RPBE on r²SCAN geometries gives Bi impurity in AlRh [Pm3̄m] (rich limits from the elemental reference phases or the onset of spontaneous vacancy formation, neglecting secondary compound phases) (remark: the same calculation in r2SCAN missed its lab check; may not be converged with the cell's size; this route is in doubt) an activation energy for Rh-vacancy-mediated diffusion at equilibrium under Rh-rich conditions, referenced to the most stable site of 7.23 eV and an activation energy for Rh-vacancy-mediated diffusion at equilibrium under Al-rich conditions, referenced to the most stable site of 2.66 eV.